Simulation summary

Calculations on the oxygen-vacancy pair (ON–VN) in AlN (charge -1, Cs symmetry) with HSE06 at r²SCAN's lattice yield a mean O–Al distance (defect O to 2 Al neighbours) of 1.820 angstrom.